First-principles data

## δ′-Ti$_2$N, (100)-plane biaxial strain: +1%
PBEsol results
unit cell dimension c: 8.862 Å
density ρ: 4.849 g/cc
average nearest-neighbour interatomic distance: 2.041 Å
smallest first-neighbour distance of titanium: 2.041 Å
first-shell Ti bond distance (max.): 2.082 Å
perpendicular strain ε$_⊥$ along the (100) normal: -0.489 %
observed: unstrained Ti2N (P42/mnm): density 4.913 g/cm³ (X-ray density); unstrained Ti2N (δ, I41/amd): a = 4.149, c = 8.786 Å